| crystal | space group | theory | theoretical density [g/cc] | decomposition energy (negative if stable) [meV/atom] | cohesive energy (E_coh) [eV/atom] | density of states at the Fermi level [per eV per atom] |
|---|---|---|---|---|---|---|
| GaCr₂Ge | P4/nmm, tetragonal | r2SCAN | 6.79 | 56 | 3.44 | 0.33 |